{"compound": "monoclinic Zr4CN3", "space_group": "#12", "method": "SevenNet-0 (machine-learned potential)", "bulk modulus [GPa]": 238}
{"compound": "rhombohedral Y2AlGaO6 (yttrium aluminum gallium oxide)", "space_group": "#148", "method": "SevenNet-0 (machine-learned potential)", "remark": "doubtful: the cell and its end members may not have kept one structure", "E_mix (ref. YAlO3 and YGaO3, both R-3c) [meV per atom]": 1.982}
{"compound": "As3 B5 Ga1 P3", "space_group": "P3m1, no. 156", "system": "Zn at the B position (site 3 of 5), 1 in 15", "method": "GGA-PBEsol", "density of states within about 0.4 eV of the Fermi energy [states/eV per atom]": 0.060}
{"compound": "trigonal Si2CGe", "space_group": "#156", "system": "N dopant on a C site (NC), 1 in 9", "method": "GGA-PBE", "length of lattice vector a [Å]": 3.487, "lattice constant c [Å]": 5.947, "avg. dopant–NN distance (4 neighbors) [Å]": 2.080, "relative change in volume per atom [%]": 0.560}
{"compound": "Bi2Se3 (bismuth selenide)", "system": "Sb dopant on a Se site (SbSe) (3-fold site) in a sheet, 8.33% Sb", "method": "GGA-PBEsol", "remark": "doubtful", "workfunction [eV]": 5.49}
{"compound": "cubic K3SbS4", "space_group": "#217", "system": "(001)-oriented surface, 19.2 Å film", "method": "PW91", "remark": "doubtful: it includes the strain energy of another functional's geometry", "surface energy per unit area [J/m^2]": 0.27}
{"compound": "rhombohedral Si4CGe3", "space_group": "#160", "system": "neutral vacancy on the Si sublattice (VSi) (site 2 of 4), 32-atom cell, from the pure elements", "method": "r²SCAN", "formation energy [eV]": 1.36}
{"compound": "rock-salt LiH", "system": "(110)-oriented surface, 9.8 Å film", "method": "HSE03", "E_vac − E_CBM [eV]": 1.06}